Relaxed structures from a DFT study of the reaction OH* + N2H4 → NHNH2* + H2O (surface group's replacement) on hydroxylated bixbyite In2O3(111), with 3.4 bridging OH per nm²

They can include metastable forms and reference structures, such as a clean host or a free molecule. Learned potentials proposed many of the starting structures, and made any amorphous part.

A slab (H16In48N2O78), relaxed in r2SCAN+rVV10 with the first 49 atoms held:
144
Lattice="14.3236 0 0 -7.1618 12.4046 0 0 0 25" pbc="T T F"
H 4.276 0.312 6.001
H 11.913 3.546 6
H 5.291 8.563 6
H 0.086 6.326 6.257
H -1.729 9.163 6.256
H 1.632 9.319 6.257
O 4.125 0.157 6.938
O 12.12 3.493 6.937
O 5.232 8.755 6.94
O -0.043 6.332 7.211
O 1.694 9.202 7.211
O -1.659 9.272 7.21
O 3.449 5.996 7.622
O -3.697 6.417 7.621
O 0.241 12.394 7.621
O 8.838 3.029 7.812
O 5.363 3.233 7.812
O 7.277 6.14 7.812
O 10.528 0.131 7.859
O 2.008 3.218 7.858
O 8.942 9.053 7.859
In -1.904 5.331 8.169
In 3.492 8.091 8.17
In -1.595 11.385 8.169
In 3.666 1.933 8.328
In 7.031 1.986 8.265
In 10.812 2.209 8.328
In 9.084 5.096 8.264
In 5.364 5.319 8.264
In 7 8.26 8.328
In -0.003 8.269 8.389
In 1.7 5.216 8.525
In -3.497 8.32 8.525
In 1.79 11.269 8.525
In 0.347 2.245 8.673
In -5.394 10.978 8.673
In 5.04 11.583 8.672
O 1.87 0.644 8.817
O 12.826 1.298 8.816
O 6.782 10.46 8.818
O -0.257 4.351 9.133
O 3.517 10.007 9.134
O -3.268 10.448 9.133
O 5.279 0.783 9.196
O 11.002 4.181 9.196
O 5.197 7.437 9.195
O -1.653 7.294 9.305
O 1.667 7.327 9.305
O -0.021 10.185 9.306
O 7.308 2.244 10.327
O 5.436 4.942 10.326
O 8.691 5.197 10.316
O 10.551 1.836 10.527
O 3.479 2.337 10.527
O 7.443 8.215 10.522
O 1.936 4.879 10.692
O -3.912 8.286 10.692
O 1.962 11.647 10.689
O 5.27 11.649 10.849
O 0.294 2.029 10.855
O -5.55 11.134 10.855
In 2.055 0.87 11.172
In 5.412 1.278 11.205
In 12.543 1.348 11.171
In 10.487 4.022 11.193
In 5.554 7.071 11.203
In 6.893 10.184 11.166
In -0.007 4.154 11.335
In -3.562 10.328 11.333
In 3.582 10.342 11.305
In 7.147 4.129 11.362
In 8.894 6.978 11.441
In 8.753 1.195 11.461
In 3.81 4.213 11.459
In 1.772 6.921 11.459
In -2.071 7.388 11.453
In 0.267 10.492 11.454
O -0.295 6.256 11.793
O 1.904 9.029 11.753
O -1.59 9.548 11.791
O -1.937 3.384 11.952
O 5.198 9.039 11.954
O -3.267 12.382 11.958
O 6.88 0.056 12.13
O 10.792 5.902 12.081
O 3.76 6.424 12.129
O 5.592 3.037 12.379
O 8.873 3.322 12.376
O 6.979 6.028 12.372
O 12.651 0.944 13.32
O 1.656 0.983 13.32
O 7.192 10.481 13.313
O 9.133 0.846 13.464
O 0.251 3.985 13.53
O 3.32 4.071 13.463
O 8.998 7.481 13.453
O -3.851 10.19 13.536
O 3.625 10.671 13.487
O -1.992 7.588 13.66
O 1.502 6.99 13.79
O 0.405 10.213 13.804
In 2.144 9.091 13.911
In -0.395 6.109 14.017
In -1.712 9.658 14.009
In -1.697 3.065 14.113
In 5.377 9.417 14.115
In -3.654 12.347 14.119
In 0.005 0.001 14.211
In 10.611 6.288 14.25
In 7.333 0.011 14.322
In 3.49 6.056 14.312
In 8.956 2.946 14.446
In 5.229 3.162 14.449
In 7.257 6.287 14.438
In 8.764 9.293 14.448
In 10.838 0.179 14.464
In 1.881 2.947 14.466
O -2.053 5.048 14.783
O 3.799 8.146 14.785
O -1.765 11.635 14.777
O 7.05 2.124 14.902
O 8.924 5.042 14.893
O 5.453 5.235 14.903
O 10.886 2.266 15.049
O 3.665 1.849 15.06
O 6.93 8.304 15.064
O 0.033 1.936 15.413
O -5.504 11.395 15.413
O 5.471 11.457 15.405
O 2.188 4.804 15.746
O 1.937 11.918 15.732
O -4.128 8.019 15.793
N -0.439 7.49 16.134
H 0.505 7.862 16.166
H -2.332 8.233 16.188
N -1.365 8.601 16.151
H -0.101 1.941 16.366
H 5.536 11.329 16.357
H -5.443 11.512 16.366
H 9.712 7.668 16.549
H 2.598 4.65 16.604
H 1.883 12.271 16.625
H -0.564 6.906 16.958
H -1.212 9.19 16.967

A slab (H16In48N2O78), relaxed in r2SCAN+rVV10 with the first 49 atoms held:
144
Lattice="14.3236 0 0 -7.1618 12.4046 0 0 0 25" pbc="T T F"
H 4.276 0.312 6.001
H 11.913 3.546 6
H 5.291 8.563 6
H 0.086 6.326 6.257
H -1.729 9.163 6.256
H 1.632 9.319 6.257
O 4.125 0.157 6.938
O 12.12 3.493 6.937
O 5.232 8.755 6.94
O -0.043 6.332 7.211
O 1.694 9.202 7.211
O -1.659 9.272 7.21
O 3.449 5.996 7.622
O -3.697 6.417 7.621
O 0.241 12.394 7.621
O 8.838 3.029 7.812
O 5.363 3.233 7.812
O 7.277 6.14 7.812
O 10.528 0.131 7.859
O 2.008 3.218 7.858
O 8.942 9.053 7.859
In -1.904 5.331 8.169
In 3.492 8.091 8.17
In -1.595 11.385 8.169
In 3.666 1.933 8.328
In 7.031 1.986 8.265
In 10.812 2.209 8.328
In 9.084 5.096 8.264
In 5.364 5.319 8.264
In 7 8.26 8.328
In -0.003 8.269 8.389
In 1.7 5.216 8.525
In -3.497 8.32 8.525
In 1.79 11.269 8.525
In 0.347 2.245 8.673
In -5.394 10.978 8.673
In 5.04 11.583 8.672
O 1.87 0.644 8.817
O 12.826 1.298 8.816
O 6.782 10.46 8.818
O -0.257 4.351 9.133
O 3.517 10.007 9.134
O -3.268 10.448 9.133
O 5.279 0.783 9.196
O 11.002 4.181 9.196
O 5.197 7.437 9.195
O -1.653 7.294 9.305
O 1.667 7.327 9.305
O -0.021 10.185 9.306
O 7.311 2.256 10.324
O 5.44 4.948 10.33
O 8.707 5.208 10.322
O 10.55 1.841 10.523
O 3.477 2.342 10.525
O 7.446 8.216 10.522
O 1.94 4.883 10.689
O -3.905 8.285 10.695
O 1.96 11.644 10.689
O 0.291 2.018 10.847
O 5.264 11.647 10.847
O -5.552 11.131 10.854
In 2.055 0.868 11.162
In 5.412 1.286 11.203
In 12.536 1.344 11.168
In 10.496 4.039 11.199
In 5.555 7.072 11.205
In 6.888 10.184 11.164
In 0 4.136 11.309
In -3.567 10.327 11.337
In 3.573 10.338 11.311
In 7.153 4.136 11.365
In 8.9 6.986 11.449
In 8.756 1.2 11.453
In 3.812 4.217 11.463
In 1.78 6.93 11.453
In -2.062 7.4 11.466
In 0.261 10.493 11.461
O -0.292 6.248 11.762
O 1.892 9.027 11.774
O -1.6 9.536 11.81
O -1.935 3.383 11.947
O 5.194 9.039 11.947
O -3.269 12.382 11.942
O 6.885 0.066 12.114
O 10.824 5.917 12.108
O 3.755 6.431 12.135
O 5.591 3.043 12.378
O 8.882 3.335 12.376
O 6.989 6.036 12.372
O 12.65 0.939 13.313
O 1.651 0.983 13.311
O 7.184 10.483 13.31
O 9.145 0.861 13.455
O 0.264 3.948 13.488
O 3.32 4.081 13.464
O 9.024 7.492 13.453
O -3.854 10.2 13.545
O 3.615 10.669 13.487
O 1.468 6.994 13.818
O -1.912 7.582 13.761
O 0.384 10.238 13.791
In -0.368 6.028 13.935
In 2.108 9.103 13.952
In -1.722 9.689 14.035
In -1.692 3.048 14.109
In 5.358 9.415 14.108
In -3.673 12.369 14.097
In 0 0 14.209
In 7.344 0.042 14.309
In 3.485 6.062 14.326
In 10.641 6.315 14.285
In 8.97 2.961 14.448
In 7.269 6.288 14.439
In 8.745 9.301 14.45
In 10.837 0.179 14.467
In 1.888 2.945 14.468
In 5.23 3.172 14.452
O -1.769 11.725 14.732
O -2.013 5.041 14.785
O 3.778 8.148 14.776
O 7.06 2.152 14.891
O 8.95 5.059 14.896
O 5.458 5.245 14.894
O 10.894 2.27 15.045
O 6.911 8.3 15.042
O 3.663 1.858 15.058
O 0.027 1.943 15.403
O -5.514 11.407 15.413
O 5.466 11.459 15.404
O 2.169 4.795 15.709
O 1.93 11.916 15.684
O -4.253 8.036 15.831
H -2.656 8.685 16.327
N -1.724 9.131 16.269
H -0.117 1.955 16.355
H 5.529 11.333 16.357
H -5.468 11.528 16.367
H 9.555 7.652 16.549
H -1.022 8.434 16.494
H 2.406 4.734 16.638
H -1.743 11.074 16.604
H 1.853 12.005 16.638
N -1.564 10.243 17.174
H -2.278 10.182 17.893

A slab (H16In48N2O78), relaxed in r2SCAN+rVV10 with the first 49 atoms held:
144
Lattice="14.3236 0 0 -7.1618 12.4046 0 0 0 25" pbc="T T F"
H 4.276 0.312 6.001
H 11.913 3.546 6
H 5.291 8.563 6
H 0.086 6.326 6.257
H -1.729 9.163 6.256
H 1.632 9.319 6.257
O 4.125 0.157 6.938
O 12.12 3.493 6.937
O 5.232 8.755 6.94
O -0.043 6.332 7.211
O 1.694 9.202 7.211
O -1.659 9.272 7.21
O 3.449 5.996 7.622
O -3.697 6.417 7.621
O 0.241 12.394 7.621
O 8.838 3.029 7.812
O 5.363 3.233 7.812
O 7.277 6.14 7.812
O 10.528 0.131 7.859
O 2.008 3.218 7.858
O 8.942 9.053 7.859
In -1.904 5.331 8.169
In 3.492 8.091 8.17
In -1.595 11.385 8.169
In 3.666 1.933 8.328
In 7.031 1.986 8.265
In 10.812 2.209 8.328
In 9.084 5.096 8.264
In 5.364 5.319 8.264
In 7 8.26 8.328
In -0.003 8.269 8.389
In 1.7 5.216 8.525
In -3.497 8.32 8.525
In 1.79 11.269 8.525
In 0.347 2.245 8.673
In -5.394 10.978 8.673
In 5.04 11.583 8.672
O 1.87 0.644 8.817
O 12.826 1.298 8.816
O 6.782 10.46 8.818
O -0.257 4.351 9.133
O 3.517 10.007 9.134
O -3.268 10.448 9.133
O 5.279 0.783 9.196
O 11.002 4.181 9.196
O 5.197 7.437 9.195
O -1.653 7.294 9.305
O 1.667 7.327 9.305
O -0.021 10.185 9.306
O 7.309 2.254 10.325
O 5.437 4.949 10.33
O 8.704 5.207 10.321
O 10.55 1.841 10.525
O 3.477 2.341 10.526
O 7.444 8.217 10.522
O 1.941 4.881 10.688
O -3.906 8.285 10.694
O 1.961 11.645 10.689
O 0.29 2.018 10.849
O 5.264 11.649 10.848
O -5.552 11.131 10.854
In 2.056 0.867 11.167
In 5.411 1.284 11.204
In 12.536 1.345 11.172
In 10.494 4.035 11.198
In 5.553 7.073 11.205
In 6.889 10.185 11.164
In 0 4.135 11.309
In -3.565 10.328 11.338
In 3.575 10.34 11.31
In 7.151 4.135 11.365
In 1.781 6.93 11.449
In 8.899 6.985 11.447
In 8.754 1.199 11.456
In 3.812 4.216 11.464
In -2.063 7.4 11.462
In 0.262 10.494 11.461
O -0.287 6.248 11.757
O 1.893 9.027 11.771
O -1.596 9.54 11.808
O 5.193 9.04 11.948
O -3.269 12.382 11.946
O -1.936 3.386 11.953
O 6.885 0.064 12.116
O 10.82 5.913 12.104
O 3.752 6.433 12.137
O 5.59 3.042 12.379
O 8.879 3.334 12.375
O 6.987 6.036 12.371
O 12.649 0.942 13.317
O 1.654 0.982 13.316
O 7.183 10.485 13.309
O 9.138 0.859 13.459
O 0.26 3.952 13.49
O 3.317 4.083 13.464
O 9.02 7.493 13.451
O -3.855 10.197 13.542
O 3.616 10.672 13.488
O -1.92 7.576 13.728
O 1.465 6.999 13.83
O 0.394 10.234 13.806
In -0.37 6.032 13.927
In 2.119 9.101 13.943
In -1.719 9.682 14.034
In -1.692 3.054 14.116
In 5.363 9.418 14.109
In -3.661 12.364 14.108
In 0.002 0.002 14.212
In 7.333 0.04 14.315
In 3.485 6.061 14.329
In 10.637 6.315 14.276
In 8.966 2.962 14.446
In 7.268 6.29 14.438
In 8.747 9.302 14.448
In 10.835 0.182 14.465
In 1.888 2.944 14.47
In 5.23 3.172 14.454
O -1.766 11.704 14.743
O -2.008 5.055 14.807
O 3.785 8.147 14.774
O 7.059 2.152 14.896
O 8.95 5.06 14.892
O 5.459 5.245 14.892
O 10.891 2.275 15.044
O 6.915 8.302 15.044
O 3.664 1.861 15.057
O 0.026 1.948 15.406
O -5.515 11.404 15.414
O 5.466 11.461 15.404
O 2.168 4.798 15.709
O 1.936 11.925 15.712
O -4.228 8.033 15.823
H -0.037 7.968 16.236
N -1.699 9.092 16.254
H -0.111 1.959 16.359
H -2.688 8.805 16.36
H 5.527 11.334 16.356
H -5.466 11.518 16.369
H 2.4 4.74 16.64
H -1.398 7.143 16.561
H 9.588 7.659 16.553
H 1.885 12.176 16.638
N -0.895 8 16.784
H -1.533 9.903 16.842

A slab (H16In48N2O78), relaxed in r2SCAN+rVV10 with the first 49 atoms held:
144
Lattice="14.3236 0 0 -7.1618 12.4046 0 0 0 25" pbc="T T F"
H 4.276 0.312 6.001
H 11.913 3.546 6
H 5.291 8.563 6
H 0.086 6.326 6.257
H -1.729 9.163 6.256
H 1.632 9.319 6.257
O 4.125 0.157 6.938
O 12.12 3.493 6.937
O 5.232 8.755 6.94
O -0.043 6.332 7.211
O 1.694 9.202 7.21
O -1.659 9.272 7.21
O 3.449 5.996 7.622
O -3.696 6.416 7.621
O 0.241 12.394 7.621
O 8.838 3.029 7.812
O 5.363 3.233 7.812
O 7.277 6.14 7.812
O 10.528 0.13 7.859
O 2.008 3.218 7.858
O 8.942 9.052 7.859
In -1.904 5.331 8.169
In 3.492 8.091 8.17
In -1.595 11.385 8.169
In 3.666 1.933 8.328
In 7.031 1.986 8.265
In 10.812 2.209 8.328
In 9.084 5.096 8.264
In 5.364 5.319 8.264
In 7 8.26 8.328
In -0.003 8.269 8.389
In 1.7 5.216 8.525
In -3.497 8.32 8.525
In 1.79 11.269 8.525
In 0.347 2.245 8.673
In -5.394 10.978 8.673
In 5.04 11.583 8.672
O 1.87 0.644 8.817
O 12.826 1.298 8.816
O 6.782 10.46 8.818
O -0.257 4.351 9.133
O 3.517 10.007 9.134
O -3.268 10.448 9.133
O 5.279 0.783 9.196
O 11.002 4.181 9.196
O 5.198 7.437 9.195
O -1.653 7.294 9.305
O 1.667 7.327 9.305
O -0.021 10.185 9.306
O 7.315 2.276 10.316
O 5.448 4.949 10.326
O 8.721 5.222 10.326
O 10.552 1.847 10.522
O 3.473 2.345 10.527
O 7.443 8.22 10.527
O 1.94 4.878 10.689
O -3.907 8.285 10.692
O 1.967 11.646 10.692
O 0.289 2.012 10.849
O -5.554 11.132 10.856
O 5.252 11.641 10.854
In 2.055 0.864 11.171
In 5.399 1.307 11.194
In 12.532 1.34 11.166
In 10.506 4.056 11.203
In 5.56 7.075 11.205
In 6.884 10.187 11.172
In 0 4.127 11.305
In -3.563 10.329 11.335
In 3.56 10.322 11.333
In 8.756 1.21 11.441
In 7.162 4.147 11.362
In 3.818 4.223 11.46
In 1.788 6.924 11.454
In 8.903 6.995 11.459
In -2.056 7.406 11.459
In 0.269 10.501 11.453
O -0.298 6.238 11.753
O 1.9 9.004 11.791
O -1.6 9.529 11.793
O -1.936 3.38 11.954
O 5.191 9.039 11.957
O -3.265 12.387 11.952
O 6.874 0.105 12.082
O 10.843 5.932 12.129
O 3.767 6.415 12.129
O 5.6 3.056 12.376
O 8.89 3.343 12.372
O 6.993 6.04 12.379
O 12.64 0.932 13.313
O 1.651 0.972 13.32
O 7.181 10.475 13.32
O 9.14 0.867 13.453
O 0.265 3.926 13.486
O 3.325 4.068 13.463
O 9.024 7.49 13.463
O -3.839 10.192 13.531
O 3.586 10.641 13.536
O 0.403 10.332 13.66
O 1.478 6.943 13.803
O -1.862 7.606 13.79
In -0.364 5.998 13.911
In 2.056 9.055 14.008
In -1.677 9.689 14.018
In -1.697 3.036 14.115
In 5.355 9.391 14.118
In -3.66 12.339 14.113
In 7.157 12.395 14.212
In 7.3 0.067 14.251
In 3.502 6.045 14.321
In -3.665 6.352 14.312
In 10.826 0.165 14.448
In 8.976 2.973 14.438
In 5.233 3.172 14.446
In 7.282 6.291 14.449
In 1.896 2.925 14.463
In 8.77 9.299 14.466
O -2.009 5.038 14.784
O 3.794 8.111 14.777
O -1.766 11.655 14.783
O 7.064 2.152 14.893
O 8.967 5.062 14.901
O 5.473 5.234 14.902
O 3.68 1.84 15.049
O 10.886 2.248 15.064
O 6.928 8.302 15.06
O 0.022 1.935 15.404
O -5.507 11.403 15.413
O 5.455 11.472 15.413
O 2.188 4.764 15.731
O -4.099 8.103 15.746
O 1.842 11.966 15.792
N -0.456 9.032 16.134
H -0.604 8.027 16.159
N 0.968 9.28 16.151
H 1.131 10.303 16.189
H -0.12 1.943 16.357
H 5.524 11.363 16.367
H -5.439 11.516 16.367
H 8.94 0.156 16.549
H 2.521 4.635 16.625
H -4.437 7.825 16.604
H 1.403 8.853 16.965
H -0.899 9.424 16.962

A slab (H14In48N2O77), relaxed in r2SCAN+rVV10 with the first 49 atoms held:
141
Lattice="14.3236 0 0 -7.1618 12.4046 0 0 0 25" pbc="T T F"
H 4.276 0.312 6.001
H 11.913 3.546 6
H 5.291 8.563 6
H 0.086 6.326 6.257
H -1.729 9.163 6.256
H 1.632 9.319 6.257
O 4.125 0.157 6.938
O 12.12 3.493 6.937
O 5.232 8.755 6.94
O -0.043 6.332 7.211
O 1.694 9.202 7.211
O -1.659 9.272 7.21
O 3.449 5.996 7.622
O -3.697 6.417 7.621
O 0.241 12.394 7.621
O 8.838 3.029 7.812
O 5.363 3.233 7.812
O 7.277 6.14 7.812
O 10.528 0.131 7.859
O 2.008 3.218 7.858
O 8.942 9.053 7.859
In -1.904 5.331 8.169
In 3.492 8.091 8.17
In -1.595 11.385 8.169
In 3.666 1.933 8.328
In 7.031 1.986 8.265
In 10.812 2.209 8.328
In 9.084 5.096 8.264
In 5.364 5.319 8.264
In 7 8.26 8.328
In -0.003 8.269 8.389
In 1.7 5.216 8.525
In -3.497 8.32 8.525
In 1.79 11.269 8.525
In 0.347 2.245 8.673
In -5.394 10.978 8.673
In 5.04 11.583 8.672
O 1.87 0.644 8.817
O 12.826 1.298 8.816
O 6.782 10.46 8.818
O -0.257 4.351 9.133
O 3.517 10.007 9.134
O -3.268 10.448 9.133
O 5.279 0.783 9.196
O 11.002 4.181 9.196
O 5.197 7.437 9.195
O -1.653 7.294 9.305
O 1.667 7.327 9.305
O -0.021 10.185 9.306
O 7.321 2.229 10.338
O 5.447 4.938 10.328
O 8.719 5.18 10.335
O 10.543 1.831 10.545
O 3.472 2.356 10.524
O 7.467 8.197 10.51
O 1.934 4.906 10.697
O -3.907 8.267 10.686
O 1.95 11.648 10.701
O 0.291 2.028 10.846
O -5.559 11.141 10.839
O 5.277 11.646 10.834
In 6.896 10.172 11.149
In 2.051 0.875 11.158
In 5.393 1.303 11.194
In 12.54 1.339 11.166
In 10.498 4.026 11.206
In 5.574 7.05 11.199
In 0.001 4.15 11.315
In -3.586 10.33 11.301
In 3.586 10.314 11.289
In 7.158 4.112 11.367
In 8.761 1.177 11.519
In 3.803 4.236 11.466
In 1.784 6.969 11.487
In 8.909 6.968 11.457
In -2.061 7.383 11.454
In 0.268 10.474 11.467
O -0.286 6.262 11.788
O 1.9 9.056 11.83
O -1.617 9.526 11.759
O -1.932 3.38 11.95
O 5.225 9.011 11.914
O -3.274 12.388 11.947
O 6.846 0.062 12.113
O 10.84 5.91 12.126
O 3.762 6.437 12.132
O 5.582 3.048 12.381
O 8.889 3.275 12.393
O 7.001 6.008 12.375
O 12.645 0.94 13.315
O 1.633 0.989 13.3
O 7.21 10.471 13.288
O 3.724 10.684 13.384
O 0.262 3.956 13.49
O 3.311 4.108 13.473
O 9.025 7.457 13.462
O -3.904 10.184 13.459
O 9.062 0.774 13.591
O 1.481 7.058 13.849
O -1.881 7.609 13.8
O 0.296 10.239 13.781
In -1.808 9.675 13.935
In -0.328 6.048 13.971
In -1.699 3.048 14.111
In 2.136 9.271 14.075
In 5.397 9.394 14.07
In -3.727 12.347 14.1
In 7.161 12.392 14.192
In 7.139 0.062 14.269
In 3.469 6.114 14.326
In 10.656 6.328 14.321
In 5.19 3.217 14.449
In 7.282 6.277 14.447
In 8.757 9.279 14.447
In 10.867 0.12 14.455
In 8.947 2.937 14.468
In 1.88 2.952 14.465
O -1.997 5.049 14.781
O 3.802 8.189 14.782
O -1.887 11.59 14.809
O 6.999 2.163 14.906
O 8.957 5.031 14.899
O 5.445 5.277 14.899
O 3.655 1.853 15.032
O 10.878 2.229 15.043
O 6.93 8.291 15.041
O 0.021 1.941 15.397
O -5.488 11.408 15.389
O 5.54 11.419 15.395
O 2.152 4.804 15.701
O -4.1 8.127 15.695
N 2.39 11.146 15.765
N 1.129 11.764 16.165
H -0.121 1.952 16.349
H 5.652 11.293 16.342
H -5.399 11.539 16.339
H 2.327 4.773 16.646
H -4.264 7.97 16.629
H 2.844 10.809 16.616
H 0.525 11.083 16.619
H 8.441 0.119 16.826

A slab (H14In48N2O77), relaxed in r2SCAN+rVV10 with the first 49 atoms held:
141
Lattice="14.3236 0 0 -7.1618 12.4046 0 0 0 25" pbc="T T F"
H 4.276 0.312 6.001
H 11.913 3.546 6
H 5.291 8.563 6
H 0.086 6.326 6.257
H -1.729 9.163 6.256
H 1.632 9.319 6.257
O 4.125 0.157 6.938
O 12.12 3.493 6.937
O 5.232 8.755 6.94
O -0.043 6.332 7.211
O 1.694 9.202 7.211
O -1.659 9.272 7.21
O 3.449 5.996 7.622
O -3.697 6.417 7.621
O 0.241 12.394 7.621
O 8.838 3.029 7.812
O 5.363 3.233 7.812
O 7.277 6.14 7.812
O 10.528 0.131 7.859
O 2.008 3.218 7.858
O 8.942 9.053 7.859
In -1.904 5.331 8.169
In 3.492 8.091 8.17
In -1.595 11.385 8.169
In 3.666 1.933 8.328
In 7.031 1.986 8.265
In 10.812 2.209 8.328
In 9.084 5.096 8.264
In 5.364 5.319 8.264
In 7 8.26 8.328
In -0.003 8.269 8.389
In 1.7 5.216 8.525
In -3.497 8.32 8.525
In 1.79 11.269 8.525
In 0.347 2.245 8.673
In -5.394 10.978 8.673
In 5.04 11.583 8.672
O 1.87 0.644 8.817
O 12.826 1.298 8.816
O 6.782 10.46 8.818
O -0.257 4.351 9.133
O 3.517 10.007 9.134
O -3.268 10.448 9.133
O 5.279 0.783 9.196
O 11.002 4.181 9.196
O 5.197 7.437 9.195
O -1.653 7.294 9.305
O 1.667 7.327 9.305
O -0.021 10.185 9.306
O 7.323 2.223 10.339
O 5.448 4.943 10.326
O 8.719 5.198 10.33
O 10.545 1.835 10.544
O 3.477 2.347 10.521
O 7.454 8.21 10.52
O 1.94 4.881 10.687
O -3.902 8.276 10.689
O 1.953 11.652 10.703
O 0.289 2.02 10.846
O -5.557 11.14 10.84
O 5.267 11.648 10.845
In 2.055 0.873 11.161
In 5.409 1.29 11.2
In 12.534 1.342 11.176
In 10.501 4.039 11.206
In 5.567 7.069 11.205
In 6.891 10.18 11.162
In 0 4.138 11.309
In -3.581 10.333 11.309
In 3.578 10.341 11.313
In 7.158 4.122 11.359
In 1.782 6.924 11.447
In 8.767 1.188 11.526
In 3.815 4.221 11.46
In 8.905 6.98 11.458
In -2.059 7.392 11.455
In 0.264 10.494 11.454
O -0.294 6.251 11.769
O 1.873 9.03 11.76
O -1.597 9.538 11.779
O -1.93 3.386 11.942
O 5.198 9.034 11.942
O -3.267 12.388 11.945
O 6.86 0.05 12.147
O 10.84 5.922 12.13
O 3.76 6.433 12.126
O 5.59 3.045 12.373
O 8.884 3.302 12.377
O 6.996 6.021 12.371
O 12.642 0.941 13.327
O 1.642 0.987 13.302
O 7.202 10.483 13.289
O 0.266 3.953 13.486
O 3.317 4.086 13.462
O 9.024 7.484 13.456
O -3.887 10.191 13.469
O 3.611 10.663 13.469
O 9.089 0.812 13.575
O 1.491 6.984 13.792
O -1.866 7.626 13.791
In 2.113 9.084 13.916
O 0.371 10.216 13.873
In -0.345 6.039 13.95
In -1.78 9.686 13.956
In -1.691 3.074 14.105
In 5.366 9.425 14.108
In -3.706 12.346 14.103
In -7.157 12.399 14.206
In 7.216 0.051 14.321
In 3.493 6.07 14.326
In 10.653 6.352 14.325
In 5.207 3.202 14.445
In 7.277 6.297 14.443
In 8.749 9.298 14.447
In 10.879 0.189 14.515
In 1.886 2.94 14.465
In 8.952 2.983 14.452
O -1.996 5.077 14.782
O 3.777 8.156 14.783
O -1.846 11.601 14.792
O 7.021 2.19 14.908
O 8.952 5.07 14.897
O 5.454 5.266 14.891
O 3.668 1.847 15.033
O 10.884 2.333 14.998
O 6.914 8.304 15.032
O 0.031 1.945 15.4
O -5.475 11.413 15.389
O 5.561 11.391 15.38
O 2.168 4.795 15.694
O -4.098 8.144 15.687
H 2.668 10.837 16.219
H 5.547 11.314 16.34
H -5.404 11.529 16.342
N 2.676 11.854 16.29
N 1.246 12.232 16.294
H -0.11 1.954 16.352
H 2.344 4.765 16.639
H -4.242 7.991 16.625
H 8.377 0.77 16.677
H 0.773 11.664 16.995

A slab (H14In48N2O77), relaxed in r2SCAN+rVV10 with the first 49 atoms held:
141
Lattice="14.3236 0 0 -7.1618 12.4046 0 0 0 25" pbc="T T F"
H 4.276 0.312 6.001
H 11.913 3.546 6
H 5.291 8.563 6
H 0.086 6.326 6.257
H -1.729 9.163 6.256
H 1.632 9.319 6.257
O 4.125 0.157 6.938
O 12.12 3.493 6.937
O 5.232 8.755 6.94
O -0.043 6.332 7.211
O 1.694 9.202 7.21
O -1.659 9.272 7.21
O 3.449 5.996 7.622
O -3.696 6.416 7.621
O 0.241 12.394 7.621
O 8.838 3.029 7.812
O 5.363 3.233 7.812
O 7.277 6.14 7.812
O 10.528 0.13 7.859
O 2.008 3.218 7.858
O 8.942 9.052 7.859
In -1.904 5.331 8.169
In 3.492 8.091 8.17
In -1.595 11.385 8.169
In 3.666 1.933 8.328
In 7.031 1.986 8.265
In 10.812 2.209 8.328
In 9.084 5.096 8.264
In 5.364 5.319 8.264
In 7 8.26 8.328
In -0.003 8.269 8.389
In 1.7 5.216 8.525
In -3.497 8.32 8.525
In 1.79 11.269 8.525
In 0.347 2.245 8.673
In -5.394 10.978 8.673
In 5.04 11.583 8.672
O 1.87 0.644 8.817
O 12.826 1.298 8.816
O 6.782 10.46 8.818
O -0.257 4.351 9.133
O 3.517 10.007 9.134
O -3.268 10.448 9.133
O 5.279 0.783 9.196
O 11.002 4.181 9.196
O 5.198 7.437 9.195
O -1.653 7.294 9.305
O 1.667 7.327 9.305
O -0.021 10.185 9.306
O 7.312 2.244 10.329
O 5.447 4.946 10.327
O 8.717 5.219 10.324
O 10.551 1.845 10.521
O 3.479 2.34 10.524
O 7.446 8.219 10.526
O 1.94 4.873 10.687
O -3.903 8.282 10.691
O 1.959 11.646 10.692
O 0.286 2.016 10.849
O -5.559 11.138 10.847
O 5.258 11.647 10.85
In 2.056 0.871 11.168
In 5.419 1.277 11.209
In 12.53 1.344 11.175
In 10.504 4.056 11.204
In 5.56 7.074 11.206
In 6.886 10.186 11.169
In -0.003 4.132 11.313
In -3.578 10.332 11.316
In 3.571 10.34 11.317
In 7.158 4.139 11.362
In 1.783 6.913 11.445
In 8.761 1.204 11.457
In 3.819 4.212 11.458
In 8.902 6.991 11.462
In -2.056 7.396 11.457
In 0.268 10.495 11.457
O -0.296 6.244 11.77
O 1.88 9.02 11.76
O -1.594 9.534 11.784
O -3.265 12.383 11.945
O -1.937 3.383 11.952
O 5.185 9.041 11.952
O 6.88 0.044 12.15
O 10.844 5.936 12.132
O 3.761 6.423 12.128
O 5.601 3.039 12.373
O 8.886 3.349 12.367
O 6.991 6.037 12.375
O 12.63 0.935 13.324
O 1.647 0.975 13.311
O 7.181 10.483 13.308
O 9.145 0.88 13.449
O 0.264 3.938 13.49
O 3.325 4.064 13.458
O 9.023 7.49 13.462
O -3.877 10.196 13.489
O 3.585 10.651 13.509
O 1.493 6.949 13.791
O -1.857 7.625 13.806
In -0.353 6.023 13.95
In 2.113 9.034 13.918
O 0.397 10.194 13.865
In -1.757 9.691 13.964
In -1.696 3.052 14.116
In 5.36 9.413 14.116
In -3.673 12.34 14.109
In 7.155 12.401 14.211
In 3.505 6.037 14.326
In 10.653 6.353 14.328
In 7.346 0.017 14.356
In 8.965 2.972 14.435
In 5.233 3.163 14.446
In 7.283 6.29 14.448
In 10.82 0.175 14.484
In 1.893 2.925 14.463
In 8.752 9.299 14.463
O -2.008 5.056 14.776
O 3.788 8.124 14.774
O -1.782 11.618 14.765
O 7.054 2.148 14.904
O 8.961 5.06 14.898
O 5.471 5.233 14.886
O 3.677 1.834 15.038
O 6.912 8.3 15.04
O 10.891 2.292 15.061
O 0.027 1.936 15.404
O -5.498 11.405 15.401
O 5.478 11.437 15.402
O 2.183 4.771 15.699
O -4.108 8.131 15.696
N 1.898 12.189 15.913
H -0.108 1.942 16.358
H 1.906 11.283 16.377
H 5.536 11.32 16.356
H -5.423 11.516 16.355
H 2.377 4.729 16.64
H -4.234 7.984 16.638
H 9.757 1.438 16.842
H 8.148 1.269 16.942
N 9.022 0.754 17.018
